AgZnIn$_{2}$ (R$\bar{3}$m, rhombohedral) was studied in DFT-PBEsol (remark: doubtful), where its average band velocity magnitude at E$_{F}$ equals 9.529 10⁵ m/s.

Within vdW-DF2, Cu$_{2}$SnSb (P$\bar{6}$m2, hexagonal) (remark: doubtful) is found to have an average band velocity magnitude at E$_{F}$ of 7.180 10⁵ m/s.